Computed values

[HSE06] hexagonal GaN, defect pair of Mn at the Ga position and Sc at the Ga position, charge +1, spin 3/2, about Cs symmetry, nucleus: Ga with 4 N at 1.93 to 2.01 Å, 3.2 Å from the atom with the most spin, mean of 2 alike: CQ(⁶⁹Ga) = 19.6 MHz, nuclear quadrupole coupling asymmetry η = 0.17, ∫(ρ↑ − ρ↓) dV over the atom's Voronoi cell = 0.006 electrons, s-orbital spin population in the atom's PAW sphere = 0.003 electrons, Np↑ − Np↓ in the atom's PAW sphere = 0.004 electrons, d-projected spin magnetization within the atom's PAW sphere = -0.001 electrons
[PBEsol on HSE06 geometries] β-Ga₂O₃ [C2/m], defect pair of C at the O position and Zn at the Ga position, charge 0, spin 1/2, on the Ga site with 4 O at a mean 1.84 Å and the O site with 3 Ga at a mean 1.87 Å, about C1 symmetry, nucleus: Ga with 4 O at 1.81 to 2.00 Å, 2.85 Å from the atom with the most spin: CQ(⁶⁹Ga) = 43.6 MHz, ∫(ρ↑ − ρ↓) dV over the atom's Voronoi cell = 0.004 electrons